Computed values

[r²SCAN] zinc-blende InP in F-43m, O on P's site next to Si on In's site, charge 0, Cs symmetry, atom: the defect's O, with 1 Si and 1 In as neighbours: single-atom spring constant k_max along the stiffest direction with all other atoms clamped = 30.5 eV/Å², intermediate principal value of the onsite force-constant tensor Φii (all other atoms clamped) = 3.00 eV/Å², on-site force constant along the softest direction (all other atoms fixed) = 2.60 eV/Å²
[r²SCAN] diamond-cubic germanium, S–vacancy complex (S_Ge–Vac_Ge), at the measured lattice, charge -2, C3v symmetry, atom: the defect's S, with 3 Ge as neighbours (remark: a nearby empty level may soften the modes too much): single-atom spring constant k_max along the stiffest direction with all other atoms clamped = 6.53 eV/Å², intermediate principal value of the onsite force-constant tensor Φii (all other atoms clamped) = 6.52 eV/Å², on-site force constant along the softest direction (all other atoms fixed) = 3.91 eV/Å²
[r²SCAN] cubic Sc2O3 in Ia-3, Al on Sc's site next to a vacancy of Sc, charge 0, C1 symmetry, atom: the defect's O, with 1 O and 2 Sc as neighbours: single-atom spring constant k_max along the stiffest direction with all other atoms clamped = 40.1 eV/Å², intermediate principal value of the onsite force-constant tensor Φii (all other atoms clamped) = 4.43 eV/Å², on-site force constant along the softest direction (all other atoms fixed) = 3.75 eV/Å²
[r²SCAN] C in Fd-3m, N on C's site next to Sn on C's site, charge 0, Cs symmetry, atom: the defect's N, with 2 C and 1 Sn as neighbours: single-atom spring constant k_max along the stiffest direction with all other atoms clamped = 59.2 eV/Å², intermediate principal value of the onsite force-constant tensor Φii (all other atoms clamped) = 55.2 eV/Å², on-site force constant along the softest direction (all other atoms fixed) = 23.6 eV/Å²
[r²SCAN] zinc blende Si₀.₅Ge₀.₅ in F4̄3m, cubic, Ga–P complex (Ga_Si–P_Ge), an ordered alloy, charge 0, C3v symmetry, atom: the defect's P, with 3 Si and 1 Ga as neighbours: single-atom spring constant k_max along the stiffest direction with all other atoms clamped = 12.3 eV/Å², intermediate principal value of the onsite force-constant tensor Φii (all other atoms clamped) = 12.3 eV/Å², on-site force constant along the softest direction (all other atoms fixed) = 11.0 eV/Å²
[r²SCAN] HfZrO4 in Pc, N on O's site next to W on Hf's site, polar orthorhombic phase, Hf and Zr in alternate (001) planes, charge 0, at a 3-fold site of O, C1 symmetry, atom: the defect's N, with 1 W, 1 Hf, 1 Zr and 3 O as neighbours: single-atom spring constant k_max along the stiffest direction with all other atoms clamped = 43.4 eV/Å², intermediate principal value of the onsite force-constant tensor Φii (all other atoms clamped) = 9.68 eV/Å², on-site force constant along the softest direction (all other atoms fixed) = 6.04 eV/Å²
[r²SCAN] CuAu-I ordered InGaAs2 in P-4m2, S on As's site next to Zn on Ga's site, In and Ga in alternate (001) planes (the real alloy is mostly random), charge 0, Cs symmetry, atom: the defect's S, with 1 Ga, 1 Zn and 2 In as neighbours: single-atom spring constant k_max along the stiffest direction with all other atoms clamped = 7.31 eV/Å², intermediate principal value of the onsite force-constant tensor Φii (all other atoms clamped) = 6.49 eV/Å², on-site force constant along the softest direction (all other atoms fixed) = 4.69 eV/Å²
[r²SCAN] monoclinic zirconia, C–Ca complex (C_O–Ca_Zr), charge -1, at a 3-fold site of O, C1 symmetry, atom: the defect's C, with 1 O and 2 Zr as neighbours: single-atom spring constant k_max along the stiffest direction with all other atoms clamped = 28.2 eV/Å², intermediate principal value of the onsite force-constant tensor Φii (all other atoms clamped) = 12.5 eV/Å², on-site force constant along the softest direction (all other atoms fixed) = 6.05 eV/Å²
[r²SCAN] MgO in Fm-3m, Ga on Mg's site next to interstitial H, charge -2, C3v symmetry, atom: the defect's H, with 1 Ga, 3 Mg and 1 O as neighbours: single-atom spring constant k_max along the stiffest direction with all other atoms clamped = 11.2 eV/Å², intermediate principal value of the onsite force-constant tensor Φii (all other atoms clamped) = 9.69 eV/Å², on-site force constant along the softest direction (all other atoms fixed) = 9.62 eV/Å², harmonic zero-point energy difference (H minus D) = 89 meV
[r²SCAN] 4H-silicon carbide, Mg–F complex (Mg_Si–Fᵢ), 4H polytype, charge -1, C1 but nearly Cs symmetry, atom: the defect's F, with 1 C and 1 Mg as neighbours (remark: the structure changed as it relaxed; further local modes may be missing): single-atom spring constant k_max along the stiffest direction with all other atoms clamped = 47.4 eV/Å², intermediate principal value of the onsite force-constant tensor Φii (all other atoms clamped) = 3.90 eV/Å², on-site force constant along the softest direction (all other atoms fixed) = 1.05 eV/Å²
[r²SCAN] rutile germanium dioxide, N–H complex (N_O–Hᵢ), charge 0, Cs symmetry, atom: the defect's H, with 1 N as neighbours: single-atom spring constant k_max along the stiffest direction with all other atoms clamped = 40.5 eV/Å², intermediate principal value of the onsite force-constant tensor Φii (all other atoms clamped) = 6.58 eV/Å², on-site force constant along the softest direction (all other atoms fixed) = 3.90 eV/Å², harmonic zero-point energy difference (H minus D) = 100 meV